Simulation summary

| formula | space group | functional | remark | largest atom-resolved magnetic moment [μ_B] | spontaneous magnetization [T] | magnitude of the spin polarisation P at the Fermi energy [%] | energy change from FM to the most stable non-FM ordering [meV per magnetic atom] |
|---|---|---|---|---|---|---|---|
| monoclinic KCr2O4 | P21/m, no. 11 | r²SCAN+U | the magnetic order is undecided | 2.15 | 0.63 | 100 | 0.0 |